Calculated properties

Formula, Symmetry, Case, Theory, Remark, Result
Zr4S2Se5Te, P3m1, -, r2SCAN meta-GGA, -, electronic density of states near the Fermi level (within about 0.4 eV) 0.211 states/eV per atom
trigonal sodium barium vanadium fluoride NaBaVF6, P312, +1% (0001) biaxial strain, rSCAN, -, calculated electronic band gap 1.07 eV
orthorhombic AlAsIn2Sb2, F222, +3% strain applied along the [001] axis, HSE06 hybrid DFT, -, electronic density of states near the Fermi level (within about 0.2 eV) 0.359 states/eV per atom
LaCr2SiGeC, P4mm, -, HSE06 hybrid DFT, -, "speed of sound (shear waves, polycrystal) 3.803 km s⁻¹; θD from elastic constants 501.6 K"
trigonal Ca-Pd-Au-In compound Ca2PdAu3In2, P3m1, at a pressure of 1 GPa, SevenNet-l3i5 (machine-learned potential), -, average volume per atom 22.3 Å³/atom
tetragonal AgGdOSe, P4/nmm, -, r2SCAN meta-GGA, -, direction-averaged hole mass mh (harmonic mean) 0.492 mₑ; G_VRH 38.49 GPa; E_Hill 99.79 GPa; elastic modulus C11 159.1 GPa; elastic modulus C12 62.64 GPa; elastic modulus C13 51.26 GPa
monoclinic Cd2Se3Sn4Te3, P2/m, at a pressure of 2 GPa, r2SCAN meta-GGA, -, length of lattice vector a 7.411 Å; lattice parameter b 4.293 Å; c 10.33 Å; density 6.663 g/cc; nearest-neighbor distance averaged over all atoms 2.964 Å; average nearest-neighbor distance at the 6-coordinate Cd site 2.948 Å
tetragonal GePb4S5, I4, -, DFT (PBEsol), -, calculated smallest direct gap 0.448 eV
monoclinic barium silver iridium fluoride BaAg2IrF8, P2/m, +3% (100) biaxial strain, DFT (PBEsol), -, electronic density of states near the Fermi level (within about 0.4 eV) 0.438 states/eV per atom; spin polarization near the Fermi level -47.11 %; highest spin magnetic moment among all atomic sites 0.442 μB; energy difference ΔE with respect to the unstrained lattice 6.700 meV atom⁻¹; average in-plane stress (tensile positive) 2.349 GPa
trigonal silver lithium iridium hydride AgLi2IrH6, P-3m1, -0.5% (0001) biaxial strain, DFT-LDA, -, calculated electronic band gap 1.74 eV
Hf2ZrSe4Te2, C2/m, -, r2SCAN+D3(BJ), -, ΔEf -1.37 eV per atom
triclinic silver gold mercury oxide Ag3AuHg2O8, P-1, -2% strain applied along the [100] axis, r2SCAN meta-GGA, doubtful, CBM effective mass 1.79 mₑ